Computed values

formula & symmetry & case & theory & computed band gap E$_g$ [eV] \\
\hline
W$_5$AlTa$_4$ & No. 123 & -1.2% biaxial strain in the (100) plane & r2SCAN+SOC & 0.00 \\
Zn$_4$PbSSe$_4$ & No. 119 & - & PBEsol & 0.95 \\
ZrSi$_5$C$_6$ & No. 115 & - & HLE17 & 0.90 \\
chalcopyrite SnMgSb$_2$ & - & - & PBEsol+D3(BJ) & 0.34 \\